Calculated properties

We ran PET-OMat-S (machine-learned potential) on a neutral Pt-on-Cu antisite in PtCuAl2 [Fm-3m] (32-atom cell, from the pure elements) and found that its formation energy is -1.17 eV.
We ran SevenNet-l3i5 (machine-learned potential) on a neutral O vacancy defect (Vac_O) in hafnium germanate (HfGeO4) [I4_1/amd] (36-atom supercell, referenced to the pure elements) and found that its formation energy is 3.48 eV.
When a neutral N vacancy defect (Vac_N) (site 7 of 8) in Al5GaIn2N8 [Cm] (32-atom supercell, referenced to the pure elements) is calculated with r2SCAN, the formation energy is 4.36 eV.
When neutral interstitial C (C_i) in Co2Pt [I4/mmm] (27-atom supercell, Pt-rich conditions) is calculated with SevenNet-0 (machine-learned potential), the formation energy is 0.30 eV.
We ran PET-OMAD-S (machine-learned potential) on neutral interstitial N (N_i) in SiTi5 [R32] (24-atom supercell, Ti-rich conditions) and found that its formation energy is -2.57 eV.
We ran r²SCAN+D3(BJ) on a neutral Pt-on-Se antisite (Pt_Se) (site 2 of 3) in Pt5S5Se3Te2 [P3m1] (45-atom supercell, referenced to the pure elements) and found that its formation energy is 1.02 eV.
When a neutral C vacancy defect (Vac_C) in discandium carbide (Sc2C) [R-3m] (36-atom supercell, Sc-rich conditions) is calculated with r2SCAN, the formation energy is -0.01 eV.
When a neutral Co vacancy defect (Vac_Co) in Co2NiTi [P4/mmm] (32-atom supercell, referenced to the pure elements) is calculated with MACE-MPA-0 (machine-learned potential), the formation energy is 1.69 eV.
When a neutral Sc-on-In antisite (Sc_In) (site 3 of 4) in GaIn4N6Sc [Cm] (36-atom supercell, referenced to the pure elements) is calculated with PET-OMat-S (machine-learned potential), the formation energy is -3.47 eV.
We ran LDA on a neutral Ge-on-Si antisite (site 2 of 10) in Sn3GeSi10 [Cm] (42-atom cell, from the pure elements) (remark: doubtful: it includes the strain energy of another functional's geometry) and found that its formation energy is -0.10 eV.
When a neutral Ga self-interstitial (Ga_i) in AlGa8Pd6 [R-3] (30-atom supercell, referenced to the pure elements) is calculated with vdW-DF-cx (remark: doubtful: it includes the strain energy of another functional's geometry), the formation energy is 0.87 eV.
When a neutral Ti vacancy defect (Vac_Ti) in CGaMnTi [P-6m2] (32-atom supercell, referenced to the pure elements) is calculated with PBEsol, the formation energy is 4.19 eV.
We ran r2SCAN on a neutral Na-on-Rb antisite in CsRbNa2Se2 [P4mm] (24-atom cell, from the pure elements) and found that its formation energy is 0.70 eV.
We ran r2SCAN on a neutral O vacancy defect (Vac_O) (site 9 of 9) in O9YZr4 [P1] (28-atom supercell, referenced to the pure elements) and found that its formation energy is 5.99 eV.
We ran PBEsol on a neutral Zn vacancy defect (Vac_Zn) in Ag4Zn3 [Cmmm] (28-atom supercell, Zn-rich conditions) (remark: doubtful) and found that its formation energy is 0.55 eV.
We ran PBEsol on a neutral Si vacancy (site 5 of 9) in SnSi3 [P3m1] (48-atom cell, Si-rich) and found that its formation energy is 1.10 eV.
We ran PBEsol+D3 on a neutral Si-on-Ge antisite (Si_Ge) (site 2 of 5) in ordered Si0.5Ge2.5N4 [Pm] (28-atom supercell, referenced to the pure elements) (remark: doubtful: it includes the strain energy of another functional's geometry) and found that its formation energy is -2.77 eV.
We ran PBEsol on a neutral S vacancy defect (Vac_S) (site 6 of 6) in ordered Hg0.5Zn0.5S [Pm] (24-atom supercell, referenced to the pure elements) and found that its formation energy is 1.92 eV.
We ran mBEEF on a neutral Al vacancy in V6MoAl [Pm-3] (32-atom cell, from the pure elements) (remark: doubtful: it includes the strain energy of another functional's geometry) and found that its formation energy is 4.39 eV.
We ran TM on a neutral Sb vacancy in Hf3Pd4Bi2Sb2 [Fmm2] (33-atom cell, from the pure elements) (remark: doubtful: it includes the strain energy of another functional's geometry) and found that its formation energy is 4.68 eV.
We ran HSE06 on a neutral Se vacancy defect (Vac_Se) in AuKSe2 [P4/mbm] (32-atom supercell, referenced to the pure elements) (remark: doubtful: it includes the strain energy of another functional's geometry) and found that its formation energy is 1.57 eV.
We ran PBEsol on a neutral Ag-on-In antisite (9-fold site) in Ag9In4 [P-43m] (52-atom cell, Ag-rich) (remark: doubtful) and found that its formation energy is -0.21 eV.
We ran PET-OMat-S+D3(BJ) (machine-learned potential) on a neutral Se vacancy defect (Vac_Se) (site 2 of 7) in ordered HfS0.25Se1.75 [P3m1] (36-atom supercell, referenced to the pure elements) and found that its formation energy is 3.39 eV.
We ran r2SCAN on a neutral Al-on-Au antisite (Al_Au) in Al2AuTi3 [P4/mmm] (24-atom supercell, referenced to the pure elements) and found that its formation energy is -0.08 eV.